Mg2V3O8 in C2/m, +3% biaxial strain in the (001) plane, other dimensions held | HSE | magnetization M 0.08 μ_B/atom